Calculated properties

We ran RPBE//rev-vdW-DF2 on adsorbed CH3CCHCCH on Si-terminated NiSi2(111) (remark: the same calculation in rev-vdW-DF2 missed its lab check) and found that its E_f (vs. CH4(g), H2(g)) is 6.94 eV.
We ran r2SCAN-D4/SMD//B3LYP-D4 on the aqueous reaction SiH(OH)2-NHSiH3 + OH⁻ (Si–N scission, SiN_x cluster model) (3 extra explicit H2O, [etchant] = 1 M, associative pathway) (remark: this method missed its lab check; ωB97M-V's Si-N barriers are far below those from measured etch rates) and found that its activation free energy at 25 °C (largest rise from the reactants or any earlier minimum) is 47.6 kJ mol⁻¹ and its lg(k/s⁻¹) per bond from Eyring theory at 25 °C and c(etchant) = 1 mol/L is 4.5.
When an O atom (bonded to 1 In, 1 Ga and 2 Zn; 3.93 Å from the defect) at interstitial H (charge -1; as a hydroxyl; nearest metals Zn at 2.4 Å, In at 2.5 Å, Zn at 2.7 Å, Zn at 2.7 Å and In at 2.9 Å) in amorphous In-Ga-Zn oxide (In:Ga:Zn = 2:1:2) is calculated with r2SCAN (remark: not checked against measurements; a learned potential made the glass; metals trap two of the electrons, and in HSE06 such forms are almost never as stable as charge +1; includes a lasting rearrangement of the glass; without the cell's charged background, about 0.2 eV higher per unit of positive charge; with the core hole its sign may differ), the initial-state O 1s core-level shift (CLS) from the mean O binding energy in the defect-free film is 0.33 eV and the initial-state O 1s core-level binding energy shift relative to the same atom in the defect-free structure is 0.31 eV.
When the reaction Si-O + H2O → Si-OH + H-O of one molecule with one Si-O bond in a-Si2N2O (attack at the Si of one SiO1N3 unit, 1.64 Å bond taken as typical, leaving O shared by 2 Si with a bridging angle of 114°) is calculated with PBE0-D3(BJ) on r2SCAN+rVV10 geometries (remark: a learned potential made the glass), the calculated electronic gap of the cell at k = 0 before the gas molecule enters is 4.96 eV and the calculated cell bandgap at the Γ point with the molecule adjacent, prior to reaction is 5.01 eV.
When the elementary step Mo(NH3)Br4* → MoBr4* + NH3* on the Mo/N termination of β-Mo2N(001) is calculated with RPBE//rev-vdW-DF2 (remark: no saddle was found on the path), the activation energy along the proposed path, from the adsorbed reactant is 0.71 eV.
We ran transition-state theory on rev-vdW-DF2//r2SCAN+rVV10 on the reaction (O)2Al(OiPr)* + H2O → (O)2Al(OH)* + iPrOH (co-reactant's ligand exchange; following O-H* + AlMe2(OiPr) → O-AlMe(OiPr)* + CH4 and then O-H* + O-AlMe(OiPr)* → (O)2Al(OiPr)* + CH4; the grafted Al is bonded to one Al, two O and one OH of the surface) on hydroxylated α-Al2O3(0001), with 15.3 bridging OH per nm² (1.37 nm² cell) (remark: r2SCAN+rVV10 missed its lab check on barriers; the products lie above the transition state) and found that its log10(rate/s⁻¹) per free site from the gas at 1 Torr, 100 °C is 4.1, its log10(rate/s⁻¹) per free site from the gas at 1 Torr, 200 °C is 3.7, its log10(rate/s⁻¹) per free site from the gas at 1 Torr, 300 °C is 3.4, its log10(rate/s⁻¹) per free site from the gas at 1 Torr, 400 °C is 3.3, its log10[k(100 °C)/s⁻¹], starting from the adsorbed state is 6.7 and its log10[k(200 °C)/s⁻¹], starting from the adsorbed state is 8.1.
When Al substituting for Co at the coincidence interface of Si-terminated CoSi2(111) with two sheets of graphene (substituting for Co 1.6 Å from the interface plane, one solute atom per 1.10 nm², matched at 3:7 surface cells, rotated by 10.9°, graphene strained by 0.1% and 0.1%) is calculated with r2SCAN+rVV10 (remark: not checked against measurements; an idealized interface, with no sites tried inside the graphene), the impurity segregation energy with respect to a substitutional lattice site in bulk CoSi2 (negative if bound) is -1.65 eV.
We ran transition-state theory on r2SCAN+rVV10 on the reaction C6H5S* + H2O → PhSH + OH* at a full inhibitor layer of benzenethiol (bound by PhSH + OH* → C6H5S* + H2O; 4.2 per nm²) on amorphous HfO2 with 6.7 OH per nm² (1.19 nm² cell, gas at 10 Pa) (remark: this method missed its lab check on layers' densities and losses; a higher saddle may lie on the way; an unconfirmed saddle; one patch of a glass that a learned potential made; the loss may only thin the layer; the top comes before the co-reactant splits; with estimated vibrations) and found that its log10 of the net rate per site in s⁻¹ at 150 °C, ignoring competing reactions is -0.7, its log10 of the net rate per site in s⁻¹ at 250 °C, ignoring competing reactions is 0.5, its log10 of the net rate per site in s⁻¹ at 350 °C, ignoring competing reactions is 0.9 and its log10 of the net rate per site in s⁻¹ at 450 °C, ignoring competing reactions is 1.3.
We ran r2SCAN ΔSCF on r2SCAN+rVV10 geometries on a Cl atom (bonded to Mo; one of 2 alike) of intact adsorbed MoOCl4 on Ru(0001) slab with an ordered (2×2) overlayer of O adatoms in threefold hcp positions (¼ monolayer) (surface concentration Γ = 0.99 nm⁻²) (remark: its lab check passed, but had no case like this; at best metastable, as a reacted form is lower) and found that its chlorine 2p3/2 electron binding energy below the Fermi level after calibration against a single experimental peak is 197.50 eV.
When a Zn atom (bonded to 4 O; 3.29 Å from the defect) at an O vacancy (charge +2; the missing O was bonded to 4 Zn; nearest metals Zn at 2.4 Å, Zn at 2.5 Å, Zn at 2.6 Å, Zn at 2.6 Å and Zn at 3.3 Å) in amorphous In-Zn oxide (In:Zn = 1:3) is calculated with r2SCAN (remark: such values missed their lab check; a learned potential made the glass; includes a lasting rearrangement of the glass), the ⁶⁷Zn C_Q is 17.8 MHz and the electric field gradient asymmetry parameter is 0.31.
We ran r2SCAN+rVV10 on the reaction Si-H + H2 → Si-H + H2 of one molecule with one Si-H bond in hydrogenated amorphous silicon nitride (SiN:H) with 20% H (modelled as Si44N62H26) (at one 1.45 Å bond picked as typical, with the attacked Si bonded to 1 H and 3 N, and the leaving H to 1 Si) (remark: the glass is a bond-switching model; an exchange, so it measures only a rearrangement of the glass) and found that its change in zero-point energy on reaction, from the free gas and the empty glass to the reacted glass and the free by-product is 0.00 eV.
When the reaction Sc(Me-amd)3(g) → Sc(s) + 3 C2H4(g) + 6 HCN(g) + 9/2 H2(g) (Me-amd: N,N'-dimethylacetamidinate) is calculated with ωB97M-V with measured sublimation enthalpies (remark: this method missed its lab check), the ΔH_r at 298 K is 14.14 eV.
When the reaction Ti(N(CH3)2)2NCl* → Ti(N(CH3)2)2N* + Cl* on N/Ti-terminated TiN(100) is calculated with r2SCAN+rVV10//rev-vdW-DF2 (remark: the same calculation in rev-vdW-DF2 missed its lab check), the E_a from the adsorbed reactant is 0.95 eV.
We ran PBEsol on undoped tetragonal Hf0.5Zr0.5O2 (P42/nmc) with charge-uncompensated vacancies on 1.56% of O sites (stress-free, Hf16Zr16O63 SQS supercell, one configuration) (remark: the same calculation in r2SCAN+rVV10 missed its lab check) and found that its relative energy (polar Pca2_1 phase = 0) is 48.8 meV per formula unit.
When the ligand-exchange pathway from MoI4 + SiH2Cl2 to MoClI3 + SiH2ClI in the gas phase is calculated with ωB97X-D3(BJ), the entropy of activation at 298 K and 1 bar relative to the separated reactants on the triplet path is -168.8 J/(mol K) and the ZPE correction to ΔH‡ (triplet surface, relative to separated reactants) is 2.5 kJ mol⁻¹.
We ran r2SCAN+rVV10 on Si2H6/a-SiO2 with 4.1 surface Si-CH3 groups per nm² (undissociated, 0.69 molecules/nm²) (remark: one small patch, and a learned potential made the glass) and found that its adsorption-induced change in vacuum level, ΔE_vac is 0.10 eV.
When gaseous Mo(OH)3 (name: trihydroxomolybdenum) is calculated with CCSD(T)//ωB97X-D3(BJ) (remark: not checked against measurements), the vertical ionization energy is 8.40 eV.
When AlF2⁻ formation by electron attachment to gas-phase AlF2I with loss of a neutral iodine atom is calculated with B2GP-PLYP-D3(BJ)//ωB97X-D3(BJ) (remark: not checked against measurements), the thermochemical threshold E_th(0 K) is 1.57 eV.
We ran LDA on lanthanum-doped HfO2, monoclinic P21/c polymorph, 6.25% cation-site substitution, 1.56% of O sites vacant as compensation (epitaxial constraint: polar phase (001), biaxial strain +3%, orientation of lowest energy for this phase, 1 SQS, Hf30La2O63) (remark: not checked against measurements) and found that its shortest cell edge in the pseudocubic setting is 5.060 Å, its intermediate pseudo-cubic cell parameter is 5.153 Å and its longest edge of the pseudocubic cell is 5.368 Å.
When Zr_Hf at the 180° domain wall on (010) in polar orthorhombic HfO2 (space group Pca2_1) (same tetragonal distortion in both domains, no polar-layer offset, q = 0, defect at nonpolar parent coordinates (0, 0, 0), 53 Å² of DW per defect) is calculated with HSE06 on r2SCAN+rVV10 geometries (remark: not checked against measurements), the defect-to-DW binding energy (positive means attraction) is 0.022 eV and the magnitude of ΔE between the domains on either side of the wall is 0.001 eV.
When interstitial Ta in arsenic(III) selenide [C2/m, monoclinic] is calculated with HSE06 (remark: a lower state may be missing; a further charge may be stable; this method missed its lab check), the lower limit of the stable charge states is -1 e.
When the 12 Ga atoms in amorphous 3:1:2 indium-gallium-zinc oxide (defect-free quenched configuration #3) is calculated with r2SCAN with semicore states (remark: such values missed their lab check; a learned potential made the glass), the ⁷¹Ga C_Q magnitude averaged over all sites is 13.8 MHz and the average absolute ⁷¹Ga NQCC (C_Q) across the 10 sites bonded to 4 O atoms is 13.9 MHz.
When an O vacancy near the interface of m-HfO2(001) on a-SiO2 (interface 2 + 3.5 Å into m-HfO2, 3 hafnium neighbours) is calculated with HSE06 (remark: one site in one model; this method missed its lab check), the 0/-1 transition energy with respect to the valence-band top of monoclinic HfO2 is 5.38 eV, the depth of the (0/-1) transition level below the m-HfO2 conduction-band edge is 0.30 eV, the (0/-1) charge transition level above the a-SiO2 VBM is 5.98 eV, the trap depth below the conduction band of amorphous SiO2, 0/-1 transition is 1.49 eV, the -1/-2 transition energy with respect to the valence-band top of monoclinic HfO2 is 5.44 eV and the depth of the (-1/-2) transition level below the m-HfO2 conduction-band edge is 0.24 eV.
We ran r2SCAN+rVV10 on 2H-phase MoSe2 (P63/mmc) with 6.25% substitution of Cl for Se (dopant density 2.0×10²¹ cm⁻³) (bulk layered phase, periodic dopants (q = 0), cell fixed to the undoped r2SCAN+rVV10 lattice) (remark: not checked against measurements; rough, as the carriers share unlike valleys) and found that its mean linear strain ε_lin if the fixed-cell constraint were released is -0.139 %, its c-axis lattice strain upon cell relaxation is -0.344 %, its strain normal to the c axis if the cell were allowed to relax is -0.036 %, its ratio of linear lattice strain to dopant concentration, ε/N is -0.69 Å³ and its calculated change in E_g due only to the lattice strain from the dopants is -0.017 eV.